Calculated properties

compound & space group & case & method & remark & result \\
\hline
adlayer of acac on Al/Cu-terminated θ-CuAl2(101) & - & 1.88 nm² cell, acac: acetylacetonate & r2SCAN+rVV10//rev-vdW-DF2 & not checked against measurements; at best metastable in rev-vdW-DF2; lies above a mixture of thinner and denser layers in rev-vdW-DF2 & average formation energy ΔE_form per adsorbed species at 2.7 adsorbates/nm², with gaseous CH4, H2O and H2 as references 4.23 eV \\
bcc Nb & - & substitutional P impurity & DFT-PBEsol & this method missed its lab check & isotropic elastic dipole (positive for lattice expansion) -7.9 eV \\
hydroxylated rutile SnO2 (110) surface with terminal and bridging OH densities of 4.7 and 4.7 nm⁻² respectively & - & reaction O-Sn(iPr)(NMe2)2* + H2O → O-Sn(iPr)(NMe2)(OH)* + HNMe2 (co-reactant's ligand exchange; following O-H* + Sn(iPr)(NMe2)3 → O-Sn(iPr)(NMe2)2* + HNMe2; the grafted Sn is bonded to one O of the surface), periodic surface cell, 1.29 nm² & r2SCAN+rVV10 & other bonds change too; sensitive to the slab's thickness & ΔZPE of reaction (separated reactants → separated products) 0.09 eV \\
AlN2Ti & I4_1/amd & Cd diffusing by the vacancy mechanism, atomically ordered alloy, impurity substituting for nitrogen and paired with a vacant nitrogen site & optB86b-vdW on r2SCAN geometries & not checked against measurements & Eb(solute–vacancy), with Eb > 0 for attraction 1.15 eV \\
pristine Cu(111) & - & N atom (in NO2; bonded to 2 O) of reacted HNO3 (split into NO2 (on Cu) and OH (on Cu)), adsorption density 1.14 nm⁻² & r2SCAN ΔSCF on r2SCAN+rVV10 geometries & other products may be lower & N 1s binding energy (referenced to the Fermi level, calibrated to one measured line) 400.59 eV \\
ligand-exchange pathway from W(CH3)6 + GeH4 to WH(CH3)5 + GeH3CH3 in the gas phase & - & - & transition-state theory with Eckart tunneling on r2SCAN-D4//ωB97X-D3(BJ) & not checked against measurements & log₁₀[k∞(100 °C)/(cm³ molec⁻¹ s⁻¹)] -27.7; log₁₀[k∞(200 °C)/(cm³ molec⁻¹ s⁻¹)] -25.0; log₁₀[k∞(300 °C)/(cm³ molec⁻¹ s⁻¹)] -23.2; log₁₀[k∞(400 °C)/(cm³ molec⁻¹ s⁻¹)] -21.9 \\
*MoO2Cl2 → *MoOCl2 + *O on Mo(321) predosed with silicon to 5.4 atoms nm⁻² & - & cell cross-section 1.11 nm^2 & harmonic transition-state theory on r2SCAN+rVV10//rev-vdW-DF2 & the same calculation in rev-vdW-DF2 missed its lab check on clean surfaces' barriers; may be too fast, as any rise to the separated fragments isn't counted & log10 of the reactive sticking coefficient at 300 °C 0.0 \\
pristine Pd(111) & - & C atom (bonded to H, 2 C and Ru; C-C 1.43 to 1.44 Å, C-Ru 2.17 Å; one of 3 alike) of intact adsorbed Ru(EtCp)2, adsorption density 0.95 nm⁻² & RPBE ΔSCF on r2SCAN+rVV10 geometries & its lab check passed, but had no case like this; partly dissociated, with a bond stretched by over 18% & C 1s binding energy (referenced to the Fermi level, calibrated to one measured line) 284.51 eV \\
HfSiO4 & I41/amd & B on Si's site next to Si on Hf's site, in its lowest form at each charge & DFT-HSE06 & the supercell may bias an open shell's anisotropy; not checked against measurements & min eig(Pij), elastic dipole tensor, q = -2, EF − E_VBM = 0 (positive for expansion) -7.9 eV; intermediate principal value of the elastic dipole tensor (positive = expansive) for charge state -2, Fermi level at the VBM -2.4 eV; maximum eigenvalue of the elastic dipole tensor Pij for q = -2 and EF = E_VBM (positive = expansive) 0.8 eV \\
gaseous Fe(CO)3(py) & - & name: tricarbonyl(pyridine)iron & binary-encounter-Bethe (BEB) theory on Hartree-Fock orbitals with an ωB97M-V threshold & not checked against measurements & total ionisation cross section σ_ion for 8 eV electrons 0.385 Å²; total ionisation cross section σ_ion for 10 eV electrons 0.986 Å²; total ionisation cross section σ_ion for 12 eV electrons 1.57 Å²; total ionisation cross section σ_ion for 15 eV electrons 2.81 Å²; total ionisation cross section σ_ion for 20 eV electrons 6.11 Å²; total ionisation cross section σ_ion for 30 eV electrons 12.7 Å² \\
diamond cubic Si & Fd-3m & defect pair of a substitutional Se impurity and a substitutional Ge impurity, charge +1, spin 1/2, about C3v symmetry, nucleus: Si with 4 Si at 2.36 Å, 8.13 Å from the atom with the most spin, mean of 6 alike & PBEsol on HSE06 geometries & probably depends on the cell's size & atomic spin population (Voronoi partitioning) 0.005 electrons \\
amorphous ternary oxide containing gallium and zinc in a mole ratio of 2 to 1 & - & Zn atom (bonded to 4 O; 3.93 Å from the defect) at an O vacancy holding one H (charge +1; as H on metal; the missing O was bonded to 2 Ga and 1 Zn; nearest metals Zn at 1.9 Å, Ga at 2.0 Å, Ga at 2.5 Å, Ga at 3.1 Å and Ga at 3.2 Å) & DFT-r2SCAN & not checked against measurements; a learned potential made the glass; without the cell's charged background, about 0.2 eV higher per unit of positive charge; with the core hole its sign may differ & initial-state chemical shift of the Zn 1s binding energy from its mean in the defect-free film 0.36 eV; initial-state Zn 1s core-level binding energy shift relative to the same atom in the defect-free structure 0.22 eV \\
α-cristobalite SiO2(101) with 4.9 F per nm² & - & surface Si atom (bonded to F and 3 O, and to N of the adsorbate; 1.2 Å below the adsorbate-free surface's top heavy atom) beside intact adsorbed Sn(NMe2)4, coverage 0.61 per nm² & HSE06 ΔSCF on r2SCAN+rVV10 geometries & its lab check passed, but had no case like this & binding energy Eb of the silicon 2p3/2 level with respect to the vacuum level of the surface without adsorbates (calibrated to one measured line) 109.47 eV; Si 2p3/2 binding energy shift relative to the substrate peak -0.37 eV \\
CH4* → CH3* + H* step on CoSi2(111) with Si termination and 5.4 CH3 per nm² preadsorbed & - & cell cross-section 1.12 nm^2 & harmonic transition-state theory on r2SCAN+rVV10//rev-vdW-DF2 & the same calculation in rev-vdW-DF2 missed its lab check on clean surfaces' barriers; the surface itself rearranges & log10 of the rate constant of the forward reaction in s⁻¹ at 200 °C -2.4; log10 of the rate constant of the forward reaction in s⁻¹ at 300 °C -0.2; log10 of the rate constant of the forward reaction in s⁻¹ at 400 °C 1.3; log10 of the reactive sticking coefficient at 300 °C, neglecting site blocking by the layer -11.7 \\
reaction Ir(MeCp)(chd)* + O* → Ir(MeCp)* + cyclo[CH(O)CHCH2CH2CHCH]* on Ir(111) precovered with 5.0 O per nm² & - & 1.61 nm² cell, chd: 1,3-cyclohexadiene & r2SCAN+rVV10//rev-vdW-DF2 & the same calculation in rev-vdW-DF2 missed its lab check on clean surfaces' barriers; the path may rise further; only an estimate, as no saddle converged & activation energy Ea (reference: reactants adsorbed separately) 1.09 eV \\
OH-terminated m-ZrO2(-111) (4.5 bridging OH nm⁻²) & - & surface O atom (bonded to H and Zr; accepting an H bond from O; 0.4 Å above the adsorbate-free surface's top heavy atom) beside intact adsorbed H2O2, adsorption density 0.75 nm⁻² & PBEsol ΔSCF on r2SCAN+rVV10 geometries & its lab check passed, but had no case like this; at best metastable, as a reacted form is lower; a bond of the surface opens & binding energy Eb of the oxygen 1s level with respect to the vacuum level of the surface without adsorbates (calibrated to one measured line) 536.03 eV; O 1s binding energy shift relative to the substrate peak 1.20 eV \\